Calculations on OH⁻ attack on a WO₂(OH)-OWO₂OH cluster representing WO₃ with W–O bond rupture in aqueous medium (3 extra explicit H2O, [etchant] = 1 M, hydrolysis pathway) with r²SCAN-D4/SMD//B3LYP-D4 (remark: this method missed its lab check; the change with temperature is unreliable; the vibrations don't confirm a saddle; the metal has fewer neighbors than in many solids, so may react far more easily than its film; the metal may hold too few waters; ωB97M-V's barriers on metals are below measured ones; forms with a further bridge, which can be much lower, were left out) yield a log10 of the Eyring rate per bond in s⁻¹ (80 °C, 1 mol/L of etchant) of 7.7.
Calculations on Ge-H oxidation of the Ge model cluster Ge(GeH₃)₃-H by ClO⁻(aq) (3 extra explicit waters, c(etchant) = 1 mol/L, oxidation in one step) with ωB97M-V/C-PCM//B3LYP-D4 (remark: this method missed its lab check; the change with temperature is unreliable; B3LYP-D4 and ωB97M-V disagree, so the saddle may be misplaced; only the oxidant's O transfer was searched, and its Cl transfer may be much faster; ωB97M-V's barriers for Ge and SiGe are far above those from measured etch rates) yield a log10 of the Eyring rate per bond in s⁻¹ (80 °C, 1 mol/L of etchant) of -5.5.